Simulation summary

Q: What does GAM give for Pt2Nb2S4Te3Se (No. 1)?
A: The electronic density of states near the Fermi level (within about 0.4 eV) is 0.513 states/eV per atom.

Task: estimate the HSE06 hybrid DFT result for a Cl_C center (site 2 of 3) in Ti8C5 (No. 166) (20% Cl).
Answer: electronic density of states near the Fermi level (within about 0.4 eV) 0.371 states/eV per atom

Q: What does DFT (PBEsol) give for a Sr_Pb[0] center in Pb6YSr (No. 225) (32-atom cell)?
A: The electronic density of states near the Fermi level (within about 0.4 eV) is 0.460 states/eV per atom.

Task: estimate the WC result for Mo2WNbSi2Ge6 (No. 44).
Answer: electronic density of states near the Fermi level (within about 0.4 eV) 0.300 states/eV per atom

Q: What does DFT (PBEsol) give for neutral vanadium on the Al site (next to 6 Al, 3 V and 3 W) in Al2WV3C2 (No. 156) (32-atom cell)?
A: The electronic density of states near the Fermi level (within about 0.4 eV) is 0.576 states/eV per atom.

Task: estimate the MS1 result for C substituting for N (next to 2 Hf, 2 Ti and 2 Zr) in HfZr2TiN2 (Amm2) (1 in 8).
Answer: electronic density of states near the Fermi level (within about 0.4 eV) 0.498 states/eV per atom

Task: estimate the DFT (PBEsol) result for a Sn_Pt[0] center (site 4 of 4) in Sn2ZnPt9 (No. 123) (24-atom cell).
Answer: electronic density of states near the Fermi level (within about 0.4 eV) 0.314 states/eV per atom

Task: estimate the MS-B86bl result for Ni5Ir (No. 38).
Answer: electronic density of states near the Fermi level (within about 0.4 eV) 1.304 states/eV per atom, spin polarization around the Fermi energy -45.62 % and largest local magnetic moment (spin contribution) 0.904 Bohr magnetons

Task: estimate the optB88-vdW result for a V_Ni[0] center (next to 9 Ni and 1 P) in Ni8LaP2 (No. 12) (33-atom cell).
Answer: electronic density of states near the Fermi level (within about 0.4 eV) 0.770 states/eV per atom

Q: What does DFT-LDA give for a Sb_Sn center (site 2 of 4) in Sn5AlMn6Zr (No. 187) (20% Sb)?
A: The electronic density of states near the Fermi level (within about 0.4 eV) is 0.582 states/eV per atom, the spin polarization around the Fermi energy is 0.30 %, the net magnetic moment of the simulation cell (spin only) is 13.06 Bohr magnetons and the largest local magnetic moment (spin contribution) is 2.440 Bohr magnetons.

Task: estimate the SG4 result for Rh3PtGa2 (P2/m).
Answer: electronic density of states near the Fermi level (within about 0.4 eV) 0.694 states/eV per atom

Task: estimate the r2SCAN+D4 result for Ag2Ca (No. 74).
Answer: electronic density of states near the Fermi level (within about 0.4 eV) 0.390 states/eV per atom

Q: What does MS-B86bl give for Ga2Au8Mg (No. 2) (remark: doubtful)?
A: The electronic density of states near the Fermi level (within about 0.4 eV) is 0.250 states/eV per atom.

Task: estimate the r2SCAN meta-GGA result for a Pt_Rh center in Zn7Rh (No. 225) (1 in 4).
Answer: electronic density of states near the Fermi level (within about 0.4 eV) 0.284 states/eV per atom

Q: What does DFT (PBEsol) give for RhZrGe (No. 62)?
A: The electronic density of states near the Fermi level (within about 0.4 eV) is 0.639 states/eV per atom.

Q: What does mBEEF give for In3Pd12Pt (No. 123)?
A: The electronic density of states near the Fermi level (within about 0.4 eV) is 0.872 states/eV per atom.